Computed values

Within HSE06-D3(BJ)//r²SCAN+rVV10, (dimethylamino)trimethylsilane adsorbed on amorphous SiO2 with a methylated surface, used as a model of SiOCH, having 2.8 Si-CH3 and 1.4 OH per square nanometer (1.45 nm² of surface per supercell) (remark: not checked against measurements; one patch of a glass that a learned potential made; the slab may have a lower form) is found to have a molecular E_ads, negative for exothermic adsorption of -0.88 eV.